Simulation summary

formula; case; method; remark; shortest Mo-Rh distance from the solute [Å]; Bader charge of the Mo solute [e]; Hirshfeld magnetic moment of the Mo solute [μB]; Voronoi volume of the Mo solute [Å³]
Mo at the Rh(111)/β-Si3N4(0001) coincidence interface; most stable site, one solute atom per 1.56 nm², matched at 25:3 surface cells, rotated by 30°, Si3N4 strained by 2% and 2%; DFT-r2SCAN; an idealized interface, with no sites tried inside the Si3N4; 2.57; 1.10; 0.00; 13.5